Q: What does r2SCAN meta-GGA give for Pb2Ge2STe3 [R3m] (+1.2% biaxial strain in the (0001) plane)?
A: The wavenumber of the lowest-lying optical phonon at the Brillouin zone centre (negative if imaginary) is 22.65 cm-1.

Task: estimate the r²SCAN+D3(BJ) result for trigonal Sr$_{2}$SCl$_{2}$ [P-3m1].
Answer: wavenumber of the lowest-lying optical phonon at the Brillouin zone centre (negative if imaginary) 81.72 cm-1

Task: estimate the MACE-MPA-0 (machine-learned potential) result for tetragonal Pb$_{3}$BeN$_{2}$O [P4/mmm].
Answer: wavenumber of the lowest-lying optical phonon at the Brillouin zone centre (negative if imaginary) -205.2 cm-1

Q: What does PET-OMat-S+D3(BJ) (machine-learned potential) give for orthorhombic BaSb$_{2}$O$_{6}$ [Pbam]?
A: The wavenumber of the lowest-lying optical phonon at the Brillouin zone centre (negative if imaginary) is 63.24 cm-1.

Task: estimate the DFT (PBEsol) result for MgAgCl3 [R-3] (+4.5% biaxial strain in the (0001) plane).
Answer: wavenumber of the lowest-lying optical phonon at the Brillouin zone centre (negative if imaginary) 25.47 cm-1, mean clamped-ion dielectric constant 3.510, mean long-wavelength refractive index 1.873 and Δn (n$_{e}$ − n$_{o}$) -0.101

Q: What does PET-OMat-S+D3(BJ) (machine-learned potential) give for trigonal In$_{3}$GaB$_{2}$P$_{6}$ [P3m1] (on the lattice of In3GaB2As6)?
A: The wavenumber of the lowest-lying optical phonon at the Brillouin zone centre (negative if imaginary) is 35.79 cm-1.

Q: What does DFT (PBEsol) give for orthorhombic Ir$_{2}$RhAl$_{3}$ [Cmmm] (+1% biaxial strain in the (001) plane)?
A: The wavenumber of the lowest-lying optical phonon at the Brillouin zone centre (negative if imaginary) is 107.6 cm-1.

Task: estimate the MACE-MPA-0 (machine-learned potential) result for trigonal CaCu$_{2}$As$_{2}$ [P-3m1].
Answer: wavenumber of the lowest-lying optical phonon at the Brillouin zone centre (negative if imaginary) 56.01 cm-1

Task: estimate the r2SCAN meta-GGA result for monoclinic CdV$_{2}$Te$_{4}$ [C2/m] (on the lattice of MgV2Te4).
Answer: wavenumber of the lowest-lying optical phonon at the Brillouin zone centre (negative if imaginary) 54.42 cm-1

Task: estimate the HSE06 hybrid DFT result for monoclinic Na$_{2}$SnCd$_{2}$Te$_{4}$ [C2/m].
Answer: wavenumber of the lowest-lying optical phonon at the Brillouin zone centre (negative if imaginary) -44.85 cm-1

Task: estimate the PET-MAD-S 1.6 (machine-learned potential) result for triclinic Ag$_{2}$Zn$_{2}$AlGaS$_{6}$ [P1].
Answer: wavenumber of the lowest-lying optical phonon at the Brillouin zone centre (negative if imaginary) 41.28 cm-1

Q: What does PET-OMAD-S (machine-learned potential) give for LiSnAs [P63mc] (remark: doubtful: it relaxed to a cell whose proportions differ from the given one's by over 8%)?
A: The wavenumber of the lowest-lying optical phonon at the Brillouin zone centre (negative if imaginary) is 70.06 cm-1.

Task: estimate the MACE-MPA-0+D3(BJ) (machine-learned potential) result for SnGe2Se6 [C2/c].
Answer: wavenumber of the lowest-lying optical phonon at the Brillouin zone centre (negative if imaginary) 35.17 cm-1

Task: estimate the DFT (PBEsol) result for monoclinic Au$_{2}$InAlS$_{2}$Se$_{2}$ [C2].
Answer: wavenumber of the lowest-lying optical phonon at the Brillouin zone centre (negative if imaginary) 19.12 cm-1, mean clamped-ion dielectric constant 8.555 and mean long-wavelength refractive index 2.925

Q: What does HSE06 hybrid DFT give for rhombohedral Sc$_{2}$SbAsO$_{6}$ [R3m] (-0.8% biaxial strain in the (10-10) plane)?
A: The wavenumber of the lowest-lying optical phonon at the Brillouin zone centre (negative if imaginary) is 73.61 cm-1.

Q: What does r2SCAN meta-GGA give for epsilon-Ti2N [P42/mnm]?
A: The wavenumber of the lowest-lying optical phonon at the Brillouin zone centre (negative if imaginary) is 79.22 cm-1.

Q: What does r2SCAN meta-GGA give for rhombohedral In$_{3}$AlP$_{4}$ [R3m] (+2.25% shear strain between [11-20] and [0001])?
A: The wavenumber of the lowest-lying optical phonon at the Brillouin zone centre (negative if imaginary) is 46.41 cm-1.

Q: What does DFT (PBEsol) give for tetragonal Mg$_{3}$CuAg$_{2}$ [P4/mmm]?
A: The wavenumber of the lowest-lying optical phonon at the Brillouin zone centre (negative if imaginary) is 81.52 cm-1, the phonon-limited basal-plane resistivity at 300 K is 3.986 μΩ-cm, the phonon-limited electrical resistivity ρ$_{c}$ at 300 K is 4.379 μΩ-cm, the electron-phonon coupling strength λ is 0.240 and the electronic mean free path at T = 300 K is 23.56 nm.

Task: estimate the r2SCAN meta-GGA result for MgCdS2 [P3m1] (-3% uniaxial strain along [1-100], other dimensions held).
Answer: wavenumber of the lowest-lying optical phonon at the Brillouin zone centre (negative if imaginary) 58.28 cm-1

Q: What does DFT (PBEsol) give for orthorhombic SrPb$_{4}$Se$_{2}$S$_{3}$ [Immm]?
A: The wavenumber of the lowest-lying optical phonon at the Brillouin zone centre (negative if imaginary) is 31.99 cm-1.

Task: estimate the r2SCAN meta-GGA result for trigonal B$_{4}$N$_{2}$PAs [P3m1] (+1.5% shear strain between [11-20] and [0001]).
Answer: wavenumber of the lowest-lying optical phonon at the Brillouin zone centre (negative if imaginary) 132.9 cm-1

Task: estimate the r2SCAN meta-GGA result for triclinic Zn$_{3}$CdSSe$_{2}$Te [P1].
Answer: wavenumber of the lowest-lying optical phonon at the Brillouin zone centre (negative if imaginary) 59.59 cm-1, mean clamped-ion dielectric constant 6.617 and mean long-wavelength refractive index 2.572

Q: What does HSE06 hybrid DFT give for MgZn3Se2Te2 [P3m1] (-1.2% biaxial strain in the (0001) plane)?
A: The wavenumber of the lowest-lying optical phonon at the Brillouin zone centre (negative if imaginary) is 31.31 cm-1.

Q: What does DFT (PBEsol) give for Ge3S2BrCl [Cm]?
A: The wavenumber of the lowest-lying optical phonon at the Brillouin zone centre (negative if imaginary) is 36.14 cm-1.

Task: estimate the r2SCAN meta-GGA result for tetragonal Co$_{2}$NiAl$_{3}$ [P4/mmm].
Answer: wavenumber of the lowest-lying optical phonon at the Brillouin zone centre (negative if imaginary) 167.6 cm-1

Q: What does DFT (PBEsol) give for tetragonal Y$_{3}$Fe$_{2}$Hg [P4/mmm] (remark: not the ground state)?
A: The wavenumber of the lowest-lying optical phonon at the Brillouin zone centre (negative if imaginary) is 49.89 cm-1.

Task: estimate the SevenNet-l3i5+D3(BJ) (machine-learned potential) result for 1T-PtS$_{2}$ [P-3m1].
Answer: wavenumber of the lowest-lying optical phonon at the Brillouin zone centre (negative if imaginary) 241.2 cm-1

Q: What does SevenNet-0 (machine-learned potential) give for monoclinic YLu$_{3}$Sb$_{2}$S$_{2}$ [Cm]?
A: The wavenumber of the lowest-lying optical phonon at the Brillouin zone centre (negative if imaginary) is 49.29 cm-1.

Task: estimate the HSE06 hybrid DFT result for tetragonal Zr$_{3}$MoRu$_{2}$ [P4/mmm].
Answer: wavenumber of the lowest-lying optical phonon at the Brillouin zone centre (negative if imaginary) 87.28 cm-1

Q: What does rVV10 give for monoclinic SnFe$_{2}$I$_{6}$ [C2/m] (remark: doubtful: the run may have ended in a false, metastable or unconverged electronic or spin state)?
A: The wavenumber of the lowest-lying optical phonon at the Brillouin zone centre (negative if imaginary) is -196.3 cm-1.

Task: estimate the rev-vdW-DF2 result for tetragonal PtPd$_{2}$Al [P4/mmm] (on the lattice of PtPd2In).
Answer: wavenumber of the lowest-lying optical phonon at the Brillouin zone centre (negative if imaginary) 73.26 cm-1

Q: What does r2SCAN meta-GGA give for NbCoGa2 [P4/mmm]?
A: The wavenumber of the lowest-lying optical phonon at the Brillouin zone centre (negative if imaginary) is 113.8 cm-1.